[PET-OMat-S (machine-learned potential)] intermetallic Rb4Au7Sn2 [#166], uniaxial strain ε = -0.75% along [0001]: strain energy per atom = 0.259 meV/atom, tension-positive uniaxial stress = -0.350 GPa
[PET-OMAD-S+D3(BJ) (machine-learned potential)] HfZr2TiO8 (hafnium zirconium titanium oxide) [#35], -3% biaxial strain parallel to (001): strain energy per atom = 24.95 meV/atom, average in-plane normal stress (+ tensile, − compressive) = -11.62 GPa
[Stillinger-Weber (force field)] ordered Hg0.5Zn0.5S [#156], uniaxial strain ε = +1% along [11-20]: strain energy per atom = 0.596 meV/atom, tension-positive uniaxial stress = 0.859 GPa
[r2SCAN] layered hexagonal AlN, -0.75% biaxial strain parallel to (10-10): strain energy per atom = 1.295 meV/atom, average in-plane normal stress (+ tensile, − compressive) = -2.589 GPa
[PET-OMAD-S (machine-learned potential)] alpha-quartz SiO2 [#154], uniaxial strain ε = -1.5% along [1-100]: strain energy per atom = 0.634 meV/atom, tension-positive uniaxial stress = -1.023 GPa
[Stillinger-Weber (force field)] HgCdSeTe [#156], shear strain of +2.25% between the [0001] and [11-20] directions: strain energy per atom = 0.866 meV/atom, shear stress τ = 0.397 GPa
[RPBE] InSb-I, +1.6% strain along the [111] axis, no transverse cell relaxation: strain energy per atom = 1.823 meV/atom, tension-positive uniaxial stress = 0.995 GPa
[SevenNet-0 (machine-learned potential)] InGa3As4 [Amm2], +1.5% biaxial strain in the (001) plane: strain energy per atom = 2.482 meV/atom, average in-plane normal stress (+ tensile, − compressive) = 1.034 GPa
[GFN1-xTB (tight binding)] CuAu-ordered Ga0.5Al0.5As [#115], +2% strain along the [001] axis, no transverse cell relaxation: strain energy per atom = 2.399 meV/atom, tension-positive uniaxial stress = 1.658 GPa
[PBE+D3(BJ)] ordered In0.8Ga0.2Bi [#160], ε_biax = +2.25% in the (0001) plane, all other strains zero: strain energy per atom = 9.390 meV/atom, average in-plane normal stress (+ tensile, − compressive) = 1.649 GPa
[SevenNet-l3i5 (machine-learned potential)] HfV2O6 (hafnium vanadium oxide) [#21], ε_biax = -3% in the (100) plane, all other strains zero: strain energy per atom = 13.60 meV/atom, average in-plane normal stress (+ tensile, − compressive) = -3.598 GPa
[PET-OMAD-S+D3(BJ) (machine-learned potential)] ringwoodite (Mg2SiO4), uniaxial strain ε = +1% along [001]: strain energy per atom = 0.776 meV/atom, tension-positive uniaxial stress = 2.639 GPa
[PBE] ZnSiO3 [Ibam], -1.5% biaxial strain in the (001) plane: strain energy per atom = 3.061 meV/atom, average in-plane normal stress (+ tensile, − compressive) = -2.014 GPa
[r2SCAN] ordered AlP0.5As0.5 [#160], -2.4% biaxial strain parallel to (11-20): strain energy per atom = 13.94 meV/atom, average in-plane normal stress (+ tensile, − compressive) = -4.322 GPa
[SevenNet-0 (machine-learned potential)] ordered PbS0.25Se0.75 [#166], uniaxial strain ε = +2% along [11-20]: strain energy per atom = 1.308 meV/atom, tension-positive uniaxial stress = 0.715 GPa
[AM05] Li2TaNbO6 [R3], +2.4% biaxial strain in the (0001) plane: strain energy per atom = 7.782 meV/atom, average in-plane normal stress (+ tensile, − compressive) = 4.670 GPa
[rigid-ion Morse (force field)] ordered Sn0.75Si0.25O2 [#12], +0.5% biaxial strain parallel to (001): strain energy per atom = 0.609 meV/atom, average in-plane normal stress (+ tensile, − compressive) = 1.776 GPa
[PBE+D3(BJ)] ZrPtS4 [P2/m], +3% uniaxial strain along [001]: strain energy per atom = 4.411 meV/atom, tension-positive uniaxial stress = 2.349 GPa
[LDA] Ti2HfSiO8 [#6], uniaxial strain ε = +3% along [010]: strain energy per atom = 10.06 meV/atom, tension-positive uniaxial stress = 10.57 GPa
[GFN1-xTB (tight binding)] 2H-WSe2, +3% strain along the [11-20] axis, no transverse cell relaxation: strain energy per atom = 8.865 meV/atom, tension-positive uniaxial stress = 4.794 GPa
[GFN1-xTB (tight binding)] ordered Si0.5Ge0.5 [#164], -2.4% biaxial strain parallel to (0001): strain energy per atom = 14.80 meV/atom, average in-plane normal stress (+ tensile, − compressive) = -4.386 GPa
[PBE+D3(BJ)] ordered Mg0.5Zn0.5O [#31], ε_biax = +1% in the (001) plane, all other strains zero: strain energy per atom = 2.134 meV/atom, average in-plane normal stress (+ tensile, − compressive) = 2.611 GPa
[PBEsol] Ga2InN2Sb [#44], +1% biaxial strain parallel to (001) (remark: doubtful): strain energy per atom = 1.436 meV/atom
[MACE-MPA-0 (machine-learned potential)] intermetallic Fe2Co3Ni3 [#99], +3% biaxial strain parallel to (001): strain energy per atom = 10.34 meV/atom, average in-plane normal stress (+ tensile, − compressive) = 4.591 GPa